Simulation summary

PBE run on PdCo in R-3m, (10-10)-oriented surface, 5.3 Å thick layer finished: magnetic moment per atom = 1.13 μ_B/atom
PBE run on TiNbO4 in I-4m2 finished: magnetic moment per atom = 0.11 μ_B/atom
r2SCAN run on Au2Co2YAs2 in Pm finished: magnetic moment per atom = 0.33 μ_B/atom
PBEsol run on FeB in I41/amd, (110) surface, 6.2 Å film finished: magnetic moment per atom = 0.72 μ_B/atom
PBE run on InTiO3 in R3c finished: magnetic moment per atom = 0.14 μ_B/atom
PBE+D3(BJ) run on VZrAs2Cl2 in Pm finished: magnetic moment per atom = 0.16 μ_B/atom
optB86b-vdW run on full-Heusler AlCo2Cr finished: magnetic moment per atom = 0.75 μ_B/atom; vs measured: saturation moment per atom 0.388 μB (ground state)
PBE run on NiCoFe2B2 in Fmm2, (1 1 0)-oriented surface, 5.4 Å thick layer finished: magnetic moment per atom = 0.98 μ_B/atom
PW91 run on L12 MnPt3 in Pm-3m, (111) surface, 6.7 Å film finished: magnetic moment per atom = 1.16 μ_B/atom
rev-vdW-DF2 run on CdCl2-type NiCl2, nanosheet, 4-layer finished: magnetic moment per atom = 0.67 μ_B/atom
r2SCAN run on ZrVSe2Te2 in Pm, sheet, 2 layers finished: magnetic moment per atom = 0.25 μ_B/atom
PBE run on AlCo2Ir in Immm, (0 1 0)-oriented surface, 6.1 Å thick layer finished: magnetic moment per atom = 0.81 μ_B/atom
LDA run on SnVSe4 in P2/m finished: magnetic moment per atom = 0.11 μ_B/atom
r2SCAN run on L10 PdNi in P4/mmm, (110) surface, 3.8 Å film finished: magnetic moment per atom = 0.62 μ_B/atom
WC run on bcc Fe in Im-3m, (0 0 1)-oriented surface, 14.2 Å thick layer finished: magnetic moment per atom = 2.38 μ_B/atom
r2SCAN run on NaCrSe2 in R-3m, (11-20) surface, 5.6 Å film finished: magnetic moment per atom = 0.75 μ_B/atom